First-principles data

- Mn3Si (Fm-3m): r2SCAN meta-GGA (remark: doubtful: the run may have ended in a false, metastable or unconverged electronic or spin state) lowest optical phonon frequency at Γ (imaginary shown as negative) 280.1 cm^-1
- InB3N4 (Cm): DFT-LDA calculated electronic band gap 0.56 eV